Calculated properties

When a nitrogen interstitial (N_{i}) in titanium monocarbide (TiC) in Fm-3m (energetically preferred kick-out site, N on the C site with the C atom pushed off-lattice, N coordinated by 6 Ti) is calculated with r2SCAN (remark: rough, from a coarse k-mesh), the relaxation volume ΔV_rel is 5.3 Å³. We ran r2SCAN on interstitial He in Ta in Im-3m (most stable site, He next to 4 Ta) (remark: rough, from a coarse k-mesh) and found that its relaxation volume ΔV_rel is 5.8 Å³. When the complex formed by a substitutional iron impurity at the gallium site and a substitutional beryllium impurity at the gallium site (FeGa–BeGa) in gallium(III) nitride (GaN) (lowest-energy configuration for each charge state) is calculated with DD-r2SCAN (remark: not checked against measurements), the charge-state -1 relaxation volume, Fermi level pinned to the valence band edge is -5.5 Å³, the relaxation volume in charge state -1 with the Fermi level at the conduction band minimum is -11.6 Å³, the slope of defect formation energy vs. (001) biaxial tensile strain, charge state -1, Fermi level at VBM is 134 meV/%, the lowest slope of formation energy vs. tensile strain among defect orientations, uniaxial stress along [100], charge -1, Fermi level at the valence band maximum is 44 meV/% and the strain coefficient of the formation energy (tension positive) for uniaxial loading along [100] with free lateral relaxation, most positive over orientations, charge -1, Fermi level at E_V is 47 meV/%. We ran r2SCAN on P trapped at a vacancy of N in TiN in Fm-3m (P next to 6 Ti) (remark: rough, from a coarse k-mesh) and found that its relaxation volume ΔV_rel is 12.3 Å³. When an antimony interstitial (Sb_{i}) in monoclinic zirconium dioxide (lowest-energy state along the hop path) is calculated with r2SCAN (remark: a rival form or path lies close; not checked against measurements), the charge-state -1 relaxation volume, Fermi level pinned to the valence band edge is 26.1 Å³ and the relaxation volume in charge state -1 with the Fermi level at the conduction band minimum is 26.0 Å³. When the complex formed by a substitutional scandium impurity at the hafnium site and a substitutional magnesium impurity at the hafnium site (ScHf–MgHf) in monoclinic hafnia in P21/c (lowest-energy configuration for each charge state) is calculated with HSE06 (remark: not checked against measurements), the charge-state -1 relaxation volume, Fermi level pinned to the valence band edge is -0.6 Å³, the relaxation volume in charge state -1 with the Fermi level at the conduction band minimum is -0.7 Å³, the slope of defect formation energy vs. (001) biaxial tensile strain, charge state -1, Fermi level at VBM is -18 meV/% and the slope of defect formation energy vs. tensile strain, uniaxial stress along [100], charge -1, Fermi level at the valence band edge is -64 meV/%. When Zr on In's site next to interstitial O in bixbyite In2O3 in Ia-3 (in its lowest form at each charge) is calculated with DD-r2SCAN (remark: not checked against measurements), the charge-state -1 relaxation volume, Fermi level pinned to the valence band edge is 7.1 Å³, the relaxation volume in charge state -1 with the Fermi level at the conduction band minimum is 1.4 Å³, the minimum dE_f/dε over defect orientations for biaxial tensile strain in the (001) plane, q = -1, E_F at the VBM is -86 meV/%, the (dE_f/dε_∥)_max over orientations, (001) biaxial strain, tension positive, q = -1, E_F = E_VBM is -78 meV/%, the lowest slope of formation energy vs. tensile strain among defect orientations, uniaxial stress along [110], charge -1, Fermi level at the valence band maximum is -55 meV/% and the strain coefficient of the formation energy (tension positive) for uniaxial loading along [110] with free lateral relaxation, most positive over orientations, charge -1, Fermi level at E_V is -1 meV/%. When the complex formed by a substitutional arsenic impurity at the silicon site and a substitutional aluminum impurity at the silicon site (AsSi–AlSi) in quartz (silicon dioxide) in P3221 (lowest-energy configuration for each charge state) is calculated with r2SCAN (remark: not checked against measurements), the relaxation volume in charge state 0 is 5.0 Å³, the strain derivative of the formation energy in charge state 0 under tensile biaxial strain in the (001) plane is -19 meV/%, the strain derivative of the defect formation energy for uniaxial stress along [100] (tensile strain positive), charge state 0, minimum over defect orientations is -23 meV/% and the dE_f/dε for uniaxial stress ∥ [100] (ε > 0 in tension, q = 0, max. over orientations) is 14 meV/%. We ran r2SCAN on a gold interstitial (Au_{i}) in alpha-aluminum oxide (lowest-energy configuration for each charge state) (remark: not checked against measurements) and found that its charge-state +1 relaxation volume, Fermi level pinned to the valence band edge is 24.5 Å³, its relaxation volume in charge state +1 with the Fermi level at the conduction band minimum is 32.4 Å³, its slope of defect formation energy vs. (001) biaxial tensile strain, charge state +1, Fermi level at VBM is -389 meV/%, its lowest slope of formation energy vs. tensile strain among defect orientations, uniaxial stress along [100], charge +1, Fermi level at the valence band maximum is -167 meV/% and its strain coefficient of the formation energy (tension positive) for uniaxial loading along [100] with free lateral relaxation, most positive over orientations, charge +1, Fermi level at E_V is -121 meV/%. We ran r2SCAN on Pt on Si's site next to interstitial Li in diamond cubic Si in Fd-3m (in its lowest form at each charge) (remark: the spin is unsure) and found that its charge-state +1 relaxation volume, Fermi level pinned to the valence band edge is 4.2 Å³, its relaxation volume in charge state +1 with the Fermi level at the conduction band minimum is 1.4 Å³, its minimum dE_f/dε over defect orientations for biaxial tensile strain in the (001) plane, q = +1, E_F at the VBM is -109 meV/%, its (dE_f/dε_∥)_max over orientations, (001) biaxial strain, tension positive, q = +1, E_F = E_VBM is 6 meV/%, its lowest slope of formation energy vs. tensile strain among defect orientations, uniaxial stress along [110], charge +1, Fermi level at the valence band maximum is -131 meV/% and its strain coefficient of the formation energy (tension positive) for uniaxial loading along [110] with free lateral relaxation, most positive over orientations, charge +1, Fermi level at E_V is 30 meV/%. When the complex formed by a substitutional zinc impurity at the tin site and a substitutional antimony impurity at the tin site (ZnSn–SbSn) in rutile stannic oxide (lowest-energy configuration for each charge state) is calculated with HSEsol (remark: not checked against measurements), the charge-state -1 relaxation volume, Fermi level pinned to the valence band edge is -1.7 Å³, the relaxation volume in charge state -1 with the Fermi level at the conduction band minimum is -10.2 Å³, the slope of defect formation energy vs. (001) biaxial tensile strain, charge state -1, Fermi level at VBM is 9 meV/% and the slope of defect formation energy vs. tensile strain, uniaxial stress along [100], charge -1, Fermi level at the valence band edge is 2 meV/%. We ran r2SCAN on an arsenic interstitial (As_{i}) in boron nitride (BN) in F-43m (lowest-energy state along the hop path) (remark: a rival form or path lies close; not checked against measurements) and found that its charge-state -1 relaxation volume, Fermi level pinned to the valence band edge is 24.6 Å³ and its relaxation volume in charge state -1 with the Fermi level at the conduction band minimum is 24.1 Å³.